First-principles data

Formula	Space group	System	Theory	Remark	Result	expt.
V6O7	No. 148	-	DFT-HSE06	-	cell volume per atom 10.1 Å³ per atom	-
ZrTiO4	P2/c	-	r2SCAN+rVV10	-	net magnetization 0.00 μB/atom	-
InKTe2 (110)	No. 140	-	DFT-r2SCAN	may be polar	surface energy per unit area 0.64 J/m²	-
Pd6Co2Fe (2-1-11)	No. 162	-	DFT-r2SCAN	-	work function Φ 4.88 eV	-
IrNi3As3Se5	No. 1	-	DFT-r2SCAN	-	G-modulus 66 GPa; Young's modulus 162 GPa	-
Ba3Na2O4	No. 166	-	r2SCAN+rVV10	-	enthalpy of formation -2.34 eV per atom	-
Zn2As2O7	C2/c	-	a learned potential, harmonic, on a structure that the potential relaxed and DFT didn't	-	lowest zone-center optical phonon frequency (MLIP, imaginary shown as negative) 77 1/cm; ML-potential frequency of the top Gamma-point phonon excluding the LO shift 992 1/cm; lowest vibrational wavenumber among modes that double the unit cell (machine-learned force field, negative when imaginary) 45 1/cm; largest imaginary phonon frequency from a machine-learning potential (given as negative, 0 if none) 0 1/cm; maximum phonon frequency (machine-learning potential) 1017 1/cm; mean phonon frequency ⟨ω⟩ (MLIP) 403 1/cm	-
Cu13O7 (001)	No. 2	-	r2SCAN+U+rVV10	-	surface energy per unit area 0.67 J/m²	-
P15S2	No. 1	-	r2SCAN+rVV10	-	barrier height for layer gliding 3.36 meV/Å^2	-
ZrScCu2SrNaSe6 (10-1)	No. 4	against: TiO2	band alignment (HSE06, as a correction to r2SCAN)	about 1.8 eV less on a face of like energy	HSE06 hole injection barrier from rutile TiO2 -3.53 eV; HSE06 minimum band offset relative to rutile TiO2 -3.53 eV	-
VO2	P21/c	-	r2SCAN+rVV10	-	theoretical bandgap 0.10 eV	optical gap = 0.62 eV (monoclinic, semiconducting phase, just below the 340 K transition, optical measurements)
VZrSi	No. 62	-	DFT-r2SCAN	-	G-modulus 98 GPa; Young's modulus 241 GPa	-